DFT results

* gas-phase reaction Ba(triaz)2 → Ba(triaz) + triaz, triaz: 1,3-diisopropyltriazenido: PBE0-D3(BJ) shortest Ba-N distance to the leaving ligand in the reactant 2.609 angstrom, longest Ba-N contact to the leaving ligand before dissociation, in the reactant 2.653 angstrom, cumulative Wiberg-Mayer bond order of the leaving ligand to the remaining fragment 0.40, Q$_{Bader}$(L), L = leaving ligand, reactant geometry -0.80 e, vertical bond dissociation energy, electronic energy only 405 kJ/mol